We ran r²SCAN+rVV10 on Ba2Sc2Bi2S (103) (I4/mmm) (top layer a half layer of ScS, then Bi) and found that its outer atoms move out from slab middle (Sc) is -0.27 Å and its outer atoms move out from slab middle (S) is 0.09 Å.
We ran DFT (r2SCAN) on PbFCl-type barium fluorochloride (100) (top layer a half layer of BaClF, then BaClF) and found that its outer atoms move out from slab middle (Ba) is -0.26 Å, its outer atoms move out from slab middle (Cl) is -0.01 Å and its outer atoms move out from slab middle (F) is -0.07 Å.
When a (110)-oriented surface of CaTaO2N (calcium tantalum oxynitride) (Pmc21) (top layer O (out of Ca2ON), then Ta, ON, Ca2N (out of Ca2ON) and O) is calculated with DFT (r2SCAN), the outer atoms move out from slab middle (O) is 0.27 Å.
When C14H14Cl2N4Pb (102) (P2/c) (top layer H, then H and CH2Cl) is calculated with r²SCAN+rVV10, the outer atoms move out from slab middle (H) is 0.03 Å.
We ran r²SCAN+rVV10 on Cu2CdGeTe2Se2 (001) (C2) (top layer a half layer of Cd, then Te) and found that its outer atoms move out from slab middle (Cd) is -1.45 Å.
When melilite-type Ba2ZnGe2O7 (101) (top layer O (out of GeO), then Ba, 2 O, Ge (out of GeO) and ZnO) is calculated with DFT (r2SCAN), the outer atoms move out from slab middle (O) is -0.11 Å.
We ran DFT (r2SCAN) on the (100) surface of CaRhBN (P4/nmm) (ending in CaRhBN over CaRhBN) and found that its outer atoms move out from slab middle (Ca) is -0.18 Å, its outer atoms move out from slab middle (Rh) is 0.06 Å, its outer atoms move out from slab middle (B) is -0.19 Å and its outer atoms move out from slab middle (N) is -0.18 Å.
We ran DFT (r2SCAN) on the (10-11) surface of Sn4P3 (R-3m) (ending in P over Sn, Sn, P and Sn) and found that its outer atoms move out from slab middle (P) is -0.05 Å.
When a (110)-oriented surface of ZnSiN2 (zinc silicon nitride) (I-42d) (top layer N, then ZnSi) is calculated with DFT (r2SCAN), the outer atoms move out from slab middle (N) is 0.07 Å.
We ran r²SCAN+U on 2H-silver cobalt oxide (11-20) (top layer AgCoO2, then AgCoO2) and found that its outer atoms move out from slab middle (Ag) is 0.01 Å, its outer atoms move out from slab middle (O) is -0.04 Å and its outer atoms move out from slab middle (Co) is -0.17 Å.
We ran DFT (r2SCAN) on RbLaF4 (101) (Pnma) (top layer Rb, then F and F) and found that its outer atoms move out from slab middle (Rb) is -0.13 Å.
When a (001)-oriented surface of TiB (titanium monoboride) (Pnma) (top layer Ti, then B) is calculated with DFT (r2SCAN), the outer atoms move out from slab middle (Ti) is 0.04 Å.
When Mg5In6Sn (123) (Immm) (top layer Mg5In6Sn, then Mg5In6Sn) is calculated with DFT (r2SCAN), the outer atoms move out from slab middle (Sn) is 0.04 Å.
We ran DFT (r2SCAN) on the (001) surface of BiGaAl2O6 (C2/c) (ending in O over O and Al) and found that its outer atoms move out from slab middle (O) is -0.40 Å.
We ran DFT (r2SCAN) on alpha-BaHf(PO4)2 (11-2) (top layer O, then O, O and PO) and found that its outer atoms move out from slab middle (O) is -0.21 Å.
When the (021) surface of LaYTe3 (Cmcm) (ending in half a plane of Y over Te) is calculated with r²SCAN+rVV10, the outer atoms move out from slab middle (Y) is -1.42 Å.
We ran DFT (r2SCAN) on trirutile zinc tantalate (110) (top layer 2 O, then O) and found that its outer atoms move out from slab middle (O) is 0.10 Å.
When Ca2YGa8 (010) (Immm) (top layer Ca2YGa8, then Ca2YGa8) is calculated with DFT (r2SCAN), the outer atoms move out from slab middle (Ca) is -0.03 Å and the outer atoms move out from slab middle (Y) is -0.34 Å.
We ran r²SCAN+U on the (010) surface of Rb2Ni(SeO4)2·6H2O (P21/c) (ending in O over OH) and found that its outer atoms move out from slab middle (O) is -0.01 Å.
We ran DFT (r2SCAN) on the (001) surface of CuWO4 (P-1) (ending in O over Cu) and found that its outer atoms move out from slab middle (O) is -0.08 Å.
We ran DFT (r2SCAN) on Ca10Si6F (101) (I-42m) (top layer a half layer of SiF, then Ca) and found that its outer atoms move out from slab middle (Si) is -0.65 Å and its outer atoms move out from slab middle (F) is -0.32 Å.
When CaY2O4 (111) (Fd-3m) (top layer a half layer of Y, then Ca) is calculated with DFT (r2SCAN), the outer atoms move out from slab middle (Y) is -0.10 Å.
When monoclinic sodium antimony disulfide (010) (C2/c) (top layer Na, then Sb) is calculated with DFT (r2SCAN), the outer atoms move out from slab middle (Na) is -0.27 Å.
When the (101) surface of ZnMnScS4 (Imma) (ending in half a plane of Sc over Zn) is calculated with DFT (r2SCAN), the outer atoms move out from slab middle (Sc) is -0.45 Å.